Computed values

PBEsol (partly with r2SCAN force constants) + T-matrix and Boltzmann transport predicts that vanadium substituting for carbon in 4H-carborundum (space group P63mc) (4H structure, k-site C replaced by V at 1x10^20 cm^-3, charge-neutral, spin state 2S = 3, relaxed to an off-site interstitial-plus-vacancy-type configuration, average over all directions) (remark: the same calculation in r2SCAN missed its lab check; leaves out scattering by the defect's spin or reorientation; from a small supercell, whose images affect the defect strongly) has a lattice thermal conductivity at 300 K (free paths limited by boundaries to 20 nm) of 20.7 W/(m K), a lattice thermal conductivity at 300 K (free paths limited by boundaries to 100 nm) of 38.6 W/(m K) and a lattice thermal conductivity at 300 K (free paths limited by boundaries to 1000 nm) of 68.2 W/(m K).